interstitially incorporated O close to where the SiO2 film meets the 4H-SiC(11-20) substrate (0.0 Å into the amorphous SiO2 from interface 1, bonded to 3 Si at charge +2, bonded to 2 Si at charge -2) was studied in HSE06 (remark: one site in one model; the defect moves or rebonds away from this site; its depth differs with its charge), where its net spin moment (charge state +1) equals 1 μB, its length of the O atom's shortest bond, to Si (charge state +1) equals 1.790 Å, its intrinsic atomic orbital (IAO) charge of the O atom (charge state +1) equals -0.80 e and its largest Hirshfeld spin of one atom, on C (charge state +1) equals 0.41 μB.